orthorhombic CaMnSnO4 in No. 74, neutral oxygen vacancy (VO)
functional: r2SCAN+U
change of the net moment by a vacancy: 0.00 μB

monoclinic CuCd2GaSeS3 in No. 8, neutral copper vacancy (VCu)
functional: r²SCAN
change of the net moment by a vacancy: 0.00 μB

orthorhombic ScAsS in No. 62, neutral arsenic vacancy (VAs)
functional: r2SCAN+rVV10
change of the net moment by a vacancy: 0.00 μB

hexagonal Ba3SnN in No. 194, neutral nitrogen vacancy (VN)
functional: r²SCAN
change of the net moment by a vacancy: -4.83 μB

orthorhombic CuPtS2 in No. 53, neutral copper vacancy (VCu)
functional: r²SCAN
change of the net moment by a vacancy: 0.00 μB

rhombohedral MgScAlO4 in No. 160, neutral oxygen vacancy (VO)
functional: r²SCAN
change of the net moment by a vacancy: 0.00 μB

Ca4Al2N in I41/amd, neutral N vacancy
functional: r²SCAN
change of the net moment by a vacancy: 0.00 μB

orthorhombic Mn2Ni5Si in No. 55, neutral manganese vacancy (VMn)
functional: r²SCAN
change of the net moment by a vacancy: -5.17 μB